First-principles data

## BuSH adsorbed on bare Ru(0001), not dissociated, surface concentration 0.99E14 cm-2
vdW-DF2 results
remark: the same calculation in r2SCAN+rVV10 missed its lab check; at best metastable, as a reacted form is lower in r2SCAN+rVV10
adsorption energy (negative if bound): -1.03 eV

## WF6 adsorbed on H-terminated Ge(100)-(2×1) with one H per dimer atom, not dissociated, surface concentration 0.78E14 cm-2
HSE06-D3//r2SCAN+rVV10 results
remark: not checked against measurements; the gap nearly closes, so it's sensitive to the cell and method
adsorption energy (negative if bound): -0.41 eV

## CF3COOH adsorbed on Co(0001), with a full layer of H in fcc hollows, coverage 1.19 per nm², intact
vdW-DF2 results
remark: not checked against measurements; at best metastable, as a reacted form is lower in r2SCAN+rVV10
adsorption energy (negative if bound): -0.32 eV

## ZrCp(NMe2)3 adsorbed on fluorinated monoclinic HfO2(-111), with 18.3 F per nm², not dissociated, surface concentration 0.76E14 cm-2
HSE06-D3//r2SCAN+rVV10 results
remark: not checked against measurements; partly dissociated, with a bond stretched by over 18%; the surface is metastable, as it has a lower form; a bond of the surface opens
adsorption energy (negative if bound): -2.08 eV

## atomic O adsorbed on hydroxylated α-Al2O3(1-102), with 4.1 terminal OH and 4.1 bridging OH per nm², at an adsorbate coverage of 0.82 per square nanometre
RPBE-D3//r2SCAN+rVV10 results
remark: not checked against measurements; a bond of the surface opens
adsorption energy (negative if bound): -2.47 eV
adsorption energy relative to ½ O2: 0.43 eV

## SiH3(NiPr2) adsorbed on an amorphous Si3N4 surface carrying 4.3 NH2 and 4.3 NH groups per nm², not dissociated, surface concentration 0.86E14 cm-2
rev-vdW-DF2//r2SCAN+rVV10 results
remark: not checked against measurements; one small patch, and a learned potential made the glass; the surface is metastable, as it has a lower form
adsorption energy (negative if bound): -0.59 eV

## RuCl2(CO)3 on Ru/Si-terminated RuSi(110) (CsCl prototype)
optB88-vdW//rev-vdW-DF2 results
remark: the same calculation in rev-vdW-DF2 missed its lab check
adsorption energy E_ads (negative = bound): -3.10 eV
formation energy referenced to solid Ru and gas-phase CH4, H2O, HCl and H2: 2.51 eV

## N2 adsorbed on the (131) surface of C54-phase TiSi2 with mixed Si/Ti termination (lattice parameters a < b < c)
rev-vdW-DF2 results
remark: this method missed its lab check
adsorption energy E_ads (negative = bound): -0.82 eV
formation energy with NH3(g) and H2(g) as reference states: 0.86 eV